First-principles data

Compound; Symmetry; Case; Functional; Remark; Result
monoclinic HfO2; -; F_O–La_Hf pair, charge +1, spin 1/2, on the O site with 3 Hf at a mean 2.08 Å, about C1 symmetry, nucleus: F with 2 Hf at 2.08 to 2.23 Å and 1 La at 2.32 Å, part of the defect, 3.11 Å from the atom with the most spin; r2SCAN on HSE06 geometries; -; net spin on the atom (in its Voronoi cell) 0.000 electrons
hafnon (HfSiO4); -; Mn_Hf, charge -1, spin 2, about C2v symmetry, nucleus: Si with 4 O at 1.63 to 1.64 Å, 3.62 Å from the atom with the most spin, mean of 2 alike; PBEsol on HSE06 geometries; -; net spin on the atom (in its Voronoi cell) 0.005 electrons
wurtzite AlN; P63mc; Ti on Al's site next to Y on Al's site, charge 0, spin 1/2, about Cs symmetry, nucleus: Ti with 4 N at 1.96 to 2.05 Å, part of the defect and with the most spin; HSE06; -; "net spin on the atom (in its Voronoi cell) 0.828 electrons; net s spin on the atom (in its PAW sphere) 0.007 electrons; net p spin on the atom (in its PAW sphere) 0.005 electrons; net d spin on the atom (in its PAW sphere) 0.781 electrons"
rutile SnO2; P42/mnm; N on O's site next to Zn on Sn's site, charge 0, spin 1/2, about C1 symmetry, nucleus: Sn with 6 O at 2.00 to 2.09 Å, 4.67 Å from the atom with the most spin; r2SCAN on HSE06 geometries; -; net spin on the atom (in its Voronoi cell) 0.000 electrons
cubic Y2O3; Ia-3; Al on Y's site next to Hf on Y's site, charge 0, spin 1/2, on the Y site with 6 O at a mean 2.28 Å and the Y site with 6 O at a mean 2.28 Å, about C1 symmetry, nucleus: Hf with 6 O at 2.00 to 2.20 Å, part of the defect, 5.19 Å from the atom with the most spin; HSE06; -; "net spin on the atom (in its Voronoi cell) 0.004 electrons; net d spin on the atom (in its PAW sphere) 0.003 electrons"
zircon (ZrSiO4); -; P_Si, charge 0, spin 1/2, about Cs symmetry, nucleus: Si with 4 O at 1.61 to 1.63 Å, 3.67 Å from the atom with the most spin, mean of 2 alike; DD-PBE0 on HSE06 geometries; this charge is never the stable one; net spin on the atom (in its Voronoi cell) 0.005 electrons
zinc-blende GaP; #216; Mg_Ga–V_P pair, charge -3, spin 1/2, about Cs symmetry, nucleus: P with 4 Ga at 2.35 to 2.45 Å, 2.45 Å from the atom with the most spin, mean of 2 alike; HSE06; -; "net spin on the atom (in its Voronoi cell) 0.016 electrons; net s spin on the atom (in its PAW sphere) 0.001 electrons; net p spin on the atom (in its PAW sphere) 0.005 electrons; net d spin on the atom (in its PAW sphere) 0.001 electrons"
HfZrO4; Pc; Ta on Hf's site, polar orthorhombic phase, Hf and Zr in alternate (001) planes, charge -2, spin 1/2, about C1 symmetry, nucleus: Ta with 6 O at 2.06 to 2.36 Å, part of the defect and with the most spin; DD-PBE0 on HSE06 geometries; this charge is never the stable one; net spin on the atom (in its Voronoi cell) 0.602 electrons